First-principles data

Crystal, Symmetry, Functional, Magnetic moment [μB per atom]
YbPtBi, "F-43m, no. 216", r2SCAN+rVV10, 0.00
CrIr, "Pmma, no. 51", r2SCAN meta-GGA, 0.00
V12RhGa3, Pmmm, r2SCAN meta-GGA, 0.00
Tl2MgNp3O12, C2/m, r2SCAN meta-GGA, 0.06